Simulation summary

crystal, space group, case, theory, result
FePt₅Zn₄, "P4/mmm, #123", "(110) slab, 6.0 Å slab", r2SCAN+rVV10, surface energy 2.15 J m⁻²
Ti4GaC3, P63/mmc, "N substituting for C (site 2 of 2), 5.56% N", PBEsol, "near-Fermi-level density of states (DOS, window half-width ≈ 0.4 eV) 0.272 states/eV per atom"
K₃NbO₂S₂, "Fmm2, #42", "(110) slab, 13.7 Å slab", MACE-MPA-0 (machine-learned potential), surface energy 0.26 J m⁻²
Ni₁₅RhAl₁₆, "Fm-3m, #225", -, r2SCAN-L, "near-Fermi-level density of states (DOS, window half-width ≈ 0.4 eV) 0.442 states/eV per atom"